Al2MgGeN4 (P21) was studied in r2SCAN, where its volume equals 11 Å³ per atom.
Within r²SCAN+rVV10, the Rh3SbTe2 (310) surface (Cmcm) is found to have a surface energy γ of 0.9 J m⁻².
orthorhombic Co2Si was studied in r2SCAN, where its bulk modulus equals 235 GPa.
Within the study of a defect in DD-RSH-CAM (with r²SCAN's lattice and size correction), an oxygen monovacancy in orthorhombic HfCaO3 (Pnma) is found to have an anion vacancy donor level below the conduction band minimum (DD-RSH-CAM) of 2.19 eV and a DD-RSH-CAM depth of the defect's deepest level from the nearer band edge of 3.14 eV.
Within r²SCAN+rVV10, Al3Zn2Sb3Te2 (C2) is found to have an ε_static (point-charge screening) of 11.4.
BeAl2SiO6 (Cmcm) was studied in r2SCAN, where its volume equals 9 Å³ per atom.
Within r2SCAN, Sr3Tl4O5 (C2/m) is found to have a calculated band gap Eg of 2.3 eV.
TbIrSe3 (Cmcm) was studied in r²SCAN+rVV10, where its volume equals 20 Å³ per atom.
Ge23N32Te (R-3m) (no spin) was studied in r²SCANh, where its formation energy equals 0.0 eV atom⁻¹.
Within r²SCAN+D4, the CuI (01-13) surface (P-3m1) is found to have a surface energy γ of 0.2 J m⁻².
Within r²SCAN+rVV10, RuY6Te2 (P-62m) is found to have a ρ_calc of 6.16 g/cm³, an energy relative to competing phases of 1 meV per atom, a cohesion energy of 5.03 eV atom⁻¹ and an electronic DOS g(EF) of 0.80 per eV per atom.
Within r2SCAN, a neutral O vacancy in fergusonite YNbO4 (C2/c) (O-rich) is found to have a formation energy of 6.1 eV.
Within r2SCAN, CeLaO2 (P-6m2) is found to have a volume of 20 Å³ per atom.
Within r2SCAN, Sm63Na (Fm-3m) (spin-paired calculation) is found to have a volume of 34 Å³ per atom.
K2NiF4-type SnBa2O4 was studied in HSE06, where its calculated band gap Eg equals 4.5 eV.
Au11Be6AgO24 (C2/m) was studied in G0W0@r²SCAN, before the exciton, where its calculated Eg (G0W0, no excitonic correction) equals 2.53 eV.
Hf5O9S (Pca21) was studied in r2SCAN, where its fractional area of the dominant set of symmetry-equivalent faces on the Wulff polyhedron equals 51 % and its mean specific surface energy of the Wulff polyhedron equals 0.95 J m⁻².
Li2Te·2H2O (Cmmm) was studied in G0W0@r²SCAN (with r²SCAN's spin-orbit coupling added), where its calculated G0W0+SOC direct band gap equals 4.60 eV and its smallest vertical gap minus band gap by single-shot GW including spin-orbit effects equals 0.00 eV.
the Ag3SbTe4 (111) surface (C2/m) was studied in r²SCAN+rVV10, where its surface energy γ equals 0.5 J m⁻².
Co7Ge2Si16 (R-3m) was studied in r2SCAN, where its bulk modulus equals 161 GPa.
Within r2SCAN, CoNbGe (Pnma) (remark: the magnetic order is undecided) is found to have a magnetic moment of 0.0 μ_B/atom.
Within HSE06, Cu3Tb7Te12 (P1) (remark: 4f levels left out) is found to have a calculated min. direct gap of 1.69 eV and a calculated band-gap energy (incl. SOC) of 0.65 eV.
Within r2SCAN, Pd3IrSb4 (P-3m1) is found to have a formation energy of -0.4 eV atom⁻¹.
Within PBEsol, for its lowest face, HfSc8B12N2F (R3m) is found to have an E_surf of 0.24 J m⁻² and a Φ of 4.06 eV.
P2Te3 (P21/c) was studied in the study of doping limits (r²SCAN+rVV10, against HSE06's band edges), where its p-type doping limit above the VBM equals 0.42 eV and its n-type Fermi-level pinning position below the conduction band edge equals 0.31 eV.
Within r²SCAN+rVV10, Ba4Sb2S (I-42d) is found to have a calculated min. direct gap of 1.16 eV.
Nb2NiBa3O9 (P63/mmc) was studied in PBEsol, where its volume equals 14 Å³ per atom.
Al8AgY23O48 (Pm) was studied in r2SCAN, where its volume equals 13 Å³ per atom.
The (301) surface of BaSnAs2 (I-42d) was studied in r²SCAN+rVV10, where its surface energy γ equals 0.6 J m⁻².
ZrYb4N4 (P2/m) was studied in r2SCAN (remark: the magnetic order is undecided), where its maximum local moment m_max equals 0.60 Bohr magnetons, its magnetization equals 0.00 T, its absolute DOS spin polarization at EF equals 0.00 % and its E(lowest non-FM order) − E(FM) equals -2 meV per magnetic atom.
Within r²SCAN+rVV10, Cs2MgTiO4 (Pca21) is found to have an elastic shear modulus of 25 GPa and a modulus of elasticity in tension of 67 GPa.
the NiCo (001) surface (Pmma) was studied in r2SCAN, where its surface energy γ equals 2.4 J m⁻².